initially bare NbN(100) after substitution of 5.2 N per nm², each by 3 F, reaction N(surface) + 3/2 F2(g) → 3 F(surface) + 1/2 N2(g), simulation cell with a 0.78 nm² cross-section parallel to the surface by RPBE//r²SCAN+rVV10 (remark: not checked against measurements; a rebuilt layer, which a real surface needn't reach; the slab may be too thin) => mean ΔE_rxn from zero up to this coverage -9.79 eV
N-covered InP(110) at a coverage of 2.7 N atoms/nm², starting from the clean surface, reaction NH3(g) → N(surface) + 3/2 H2(g), simulation cell with a 1.47 nm² cross-section parallel to the surface by r²SCAN+rVV10 (remark: this method missed its lab check on metals; a rebuilt layer, which a real surface needn't reach) => mean ΔE_rxn from zero up to this coverage 1.06 eV
initially unpassivated silicon (111), 2×2 adatom model with rest atoms, after adsorbing 15.6 fluorine atoms per nm², reaction F(g) → F(surface), simulation cell with a 1.53 nm² cross-section parallel to the surface by RPBE//r²SCAN+rVV10 (remark: r2SCAN+rVV10 missed its lab check on metals; a rebuilt layer, which a real surface needn't reach) => mean ΔE_rxn from zero up to this coverage -4.97 eV
pristine Cu₂O(111) after adsorption of 0.8 HCl/nm², reaction HCl(g) → HCl(surface, split or whole), simulation cell with a 1.24 nm² cross-section parallel to the surface by RPBE//r²SCAN+rVV10 (remark: not checked against measurements; a rebuilt layer, which a real surface needn't reach; its electronic state is in doubt) => mean ΔE_rxn from zero up to this coverage -1.96 eV
initially bare Mo(100), after adsorbing 1.3 Br per nm², reaction HBr(g) → Br(surface) + 1/2 H2(g), 0.79 nm² cell by r²SCAN+rVV10 (remark: this method missed its lab check; a rebuilt layer, which a real surface needn't reach; r2SCAN+rVV10's magnetism here may be an artefact) => mean ΔE_rxn from zero up to this coverage -2.74 eV
H-covered GaN(101̄0) at a coverage of 12.2 H atoms/nm², starting from the clean surface, reaction 1/2 H2(g) → H(surface), simulation cell with a 0.99 nm² cross-section parallel to the surface by rev-vdW-DF2//r²SCAN+rVV10 (remark: not checked against measurements) => mean ΔE_rxn from zero up to this coverage -0.86 eV, average reaction energy from 8.1 per nm² to this coverage -0.80 eV
I-substituted H/4H-SiC(0001) (one H atop each outermost Si, 9.2 H per nm² replaced), reaction H(surface) + HI(g) → I(surface) + H2(g), simulation cell with a 0.98 nm² cross-section parallel to the surface by RPA@PBEsol//r²SCAN+rVV10 (remark: r2SCAN+rVV10 missed its lab check on metals; a rebuilt layer, which a real surface needn't reach; on the hexagonally stacked one of this polytype's two terraces) => mean ΔE_rxn from zero up to this coverage 0.25 eV
reconstructed clean C54-TiSi₂(001) after adsorption of 7.7 I per nm², reaction HI(g) → I(surface) + 1/2 H2(g), simulation cell with a 1.57 nm² cross-section parallel to the surface by rev-vdW-DF2//r²SCAN+rVV10 (remark: not checked against measurements; a rebuilt layer, which a real surface needn't reach) => mean ΔE_rxn from zero up to this coverage -1.54 eV
bare tetragonal SrTiO₃(001), SrO-ended, after 9.9 O per nm² were each replaced by 2 F, reaction O(surface) + F2(g) → 2 F(surface) + 1/2 O2(g), simulation cell with a 1.21 nm² cross-section parallel to the surface by RPBE//r²SCAN+rVV10 (remark: not checked against measurements; a rebuilt layer, which a real surface needn't reach) => mean ΔE_rxn from zero up to this coverage -5.34 eV
initially bare rutile TiO2(110), after replacing 2.6 O per nm² by S, reaction O(surface) + H2S(g) → S(surface) + H2O(g), simulation cell with a 1.15 nm² cross-section parallel to the surface by rev-vdW-DF2//r²SCAN+rVV10 (remark: not checked against measurements; sensitive to the slab's thickness) => mean ΔE_rxn from zero up to this coverage 0.61 eV, average reaction energy from 1.7 per nm² to this coverage 0.49 eV
Al₂O₃ (amorphous, initially bare) after O → S substitution at 5.4 nm⁻², reaction O(surface) + H2S(g) → S(surface) + H2O(g), simulation cell with a 1.11 nm² cross-section parallel to the surface by r²SCAN+rVV10 (remark: not checked against measurements; a rebuilt layer, which a real surface needn't reach; one patch of a glass that a learned potential made) => mean ΔE_rxn from zero up to this coverage 0.58 eV, average reaction energy from 2.7 per nm² to this coverage 0.83 eV
Ge(111) surface with each top-layer Ge bonded to one Cl, after 1.6 O/nm² are adsorbed, reaction O(g) → O(surface), simulation cell with a 1.25 nm² cross-section parallel to the surface by rev-vdW-DF2//r²SCAN+rVV10 (remark: r2SCAN+rVV10 missed its lab check on metals; a rebuilt layer, which a real surface needn't reach) => mean ΔE_rxn from zero up to this coverage -4.84 eV
N-covered Ir(100) at a coverage of 10.2 N atoms/nm², starting from the clean surface, reaction NH3(g) → N(surface) + 3/2 H2(g), simulation cell with a 1.18 nm² cross-section parallel to the surface by RPBE//r²SCAN+rVV10 (remark: r2SCAN+rVV10 missed its lab check; a rebuilt layer, which a real surface needn't reach) => mean ΔE_rxn from zero up to this coverage 1.34 eV
F-covered Ag(100) at a coverage of 18.1 F atoms/nm², starting from the clean surface, reaction F(g) → F(surface), simulation cell with a 1.33 nm² cross-section parallel to the surface by rev-vdW-DF2//r²SCAN+rVV10 (remark: r2SCAN+rVV10 missed its lab check; a rebuilt layer, which a real surface needn't reach) => mean ΔE_rxn from zero up to this coverage -3.47 eV
H-covered buckled-dimer Si₀.₅Ge₀.₅(100)-p(2×2) (1.6 H per nm², starting from the bare surface), reaction H(g) → H(surface), simulation cell with a 1.23 nm² cross-section parallel to the surface by rev-vdW-DF2//r²SCAN+rVV10 (remark: r2SCAN+rVV10 missed its lab check on metals; one random arrangement of the alloy) => mean ΔE_rxn from zero up to this coverage -3.04 eV
HBr-adsorbed rutile SnO₂(110) (surface density 7.0 HBr nm⁻², no preadsorbed species), reaction HBr(g) → HBr(surface, split or whole), simulation cell with a 1.29 nm² cross-section parallel to the surface by rev-vdW-DF2//r²SCAN+rVV10 (remark: not checked against measurements; a rebuilt layer, which a real surface needn't reach; sensitive to the slab's thickness) => mean ΔE_rxn from zero up to this coverage -1.40 eV, average reaction energy from 4.7 per nm² to this coverage -0.46 eV
F-covered Rh(100) at a coverage of 20.9 F atoms/nm², starting from the clean surface, reaction HF(g) → F(surface) + 1/2 H2(g), simulation cell with a 1.15 nm² cross-section parallel to the surface by r²SCAN+rVV10 (remark: this method missed its lab check; a rebuilt layer, which a real surface needn't reach; its electronic state is in doubt; r2SCAN+rVV10's magnetism here may be an artefact) => mean ΔE_rxn from zero up to this coverage 0.26 eV
O-covered GaAs(110) at a coverage of 17.7 O atoms/nm², starting from the clean surface, reaction O(g) → O(surface), simulation cell with a 1.35 nm² cross-section parallel to the surface by r²SCAN+rVV10 (remark: this method missed its lab check on metals; a rebuilt layer, which a real surface needn't reach) => mean ΔE_rxn from zero up to this coverage -5.32 eV
Cl-covered Ru(101̄0) at a coverage of 13.1 Cl atoms/nm², starting from the clean surface, reaction 1/2 Cl2(g) → Cl(surface), simulation cell with a 0.92 nm² cross-section parallel to the surface by r²SCAN+rVV10 (remark: this method missed its lab check; a rebuilt layer, which a real surface needn't reach; r2SCAN+rVV10's magnetism here may be an artefact) => mean ΔE_rxn from zero up to this coverage -1.92 eV, average reaction energy from 8.7 per nm² to this coverage -0.57 eV
hydroxylated bixbyite Y2O3(111), with 3.1 bridging OH per nm², after replacing 0.5 OH per nm² by Br, reaction OH(surface) + HBr(g) → Br(surface) + H2O(g), 1.94 nm² cell by r²SCAN+rVV10 (remark: not checked against measurements) => mean ΔE_rxn from zero up to this coverage -1.25 eV
initially bare rutile GeO2(110), after adsorbing 8.4 HF per nm², reaction HF(g) → HF(surface, split or whole), 1.07 nm² cell by r²SCAN+rVV10 (remark: not checked against measurements; sensitive to the slab's thickness) => mean ΔE_rxn from zero up to this coverage -1.36 eV, average reaction energy from 5.6 per nm² to this coverage -0.71 eV
OH-terminated MgO(111) (initial bridging hydroxyl density 13.1 nm⁻²) with HCl adsorbed at a coverage of 1.1 nm⁻², reaction HCl(g) → HCl(surface, split or whole), simulation cell with a 0.92 nm² cross-section parallel to the surface by rev-vdW-DF2//r²SCAN+rVV10 (remark: not checked against measurements) => mean ΔE_rxn from zero up to this coverage -1.03 eV
O-covered CoSi₂(111), Si-Co-Si trilayer terminated (3.6 O per nm², starting from the bare surface), reaction H2O(g) → O(surface) + H2(g), simulation cell with a 1.10 nm² cross-section parallel to the surface by RPBE//r²SCAN+rVV10 (remark: not checked against measurements; a rebuilt layer, which a real surface needn't reach) => mean ΔE_rxn from zero up to this coverage -0.76 eV
F-covered Cu(100) at a coverage of 1.0 F atoms/nm², starting from the clean surface, reaction HF(g) → F(surface) + 1/2 H2(g), simulation cell with a 1.01 nm² cross-section parallel to the surface by r²SCAN+rVV10 (remark: this method missed its lab check) => mean ΔE_rxn from zero up to this coverage -0.50 eV
S-covered Nb(110) at a coverage of 6.5 S atoms/nm², starting from the clean surface, reaction H2S(g) → S(surface) + H2(g), simulation cell with a 0.92 nm² cross-section parallel to the surface by rev-vdW-DF2//r²SCAN+rVV10 (remark: r2SCAN+rVV10 missed its lab check) => mean ΔE_rxn from zero up to this coverage -3.09 eV
(001) surface of hydroxylated monoclinic ZrO₂, 7.5 bridging OH groups per nm², following adsorption of 5.6 HF per nm², reaction HF(g) → HF(surface, split or whole), simulation cell with a 1.07 nm² cross-section parallel to the surface by r²SCAN+rVV10 (remark: not checked against measurements; a lower structure may exist; a rebuilt layer, which a real surface needn't reach) => mean ΔE_rxn from zero up to this coverage -1.57 eV, average reaction energy from 3.7 per nm² to this coverage -1.61 eV
initially bare amorphous InGaZnO4, after adsorbing 6.0 HF per nm², reaction HF(g) → HF(surface, split or whole), 1.16 nm² cell by rev-vdW-DF2//r²SCAN+rVV10 (remark: not checked against measurements; a rebuilt layer, which a real surface needn't reach; one patch of a glass that a learned potential made) => average reaction energy from 3.4 per nm² to this coverage -1.12 eV
N-covered W(110) at a coverage of 1.2 N atoms/nm², starting from the clean surface, reaction NH3(g) → N(surface) + 3/2 H2(g), simulation cell with a 0.85 nm² cross-section parallel to the surface by r²SCAN+rVV10 (remark: this method missed its lab check) => mean ΔE_rxn from zero up to this coverage -1.16 eV